Simulation summary

At the ωB97M-V//r²SCAN+rVV10 level, the reaction O-H* + SiMe2(NMe2)2 → O-SiMe2(NMe2)* + HNMe2 (first ligand exchange) on α-cristobalite SiO2(101) with 4.9 single Si-OH groups per nm² (slab model with a 1.63 nm² lateral cell) (remark: r2SCAN+rVV10 missed its lab check on barriers; a higher saddle may lie on the way) shows an activation energy with respect to the adsorbed reactant of 0.44 eV and a transition-state energy relative to the separated reactants of -0.53 eV.

According to r²SCAN+rVV10, the etch step (*Si)SiHF2 → *SiH + SiF2(g) (SiF2 leaving) on mono-H-terminated Si(111), one H per top-layer Si (periodic surface cell, 1.15 nm² in area) (remark: this method missed its lab check on barriers) has an activation energy barrier of 2.27 eV and an energy barrier of the back reaction from the adsorbed products of 0.71 eV.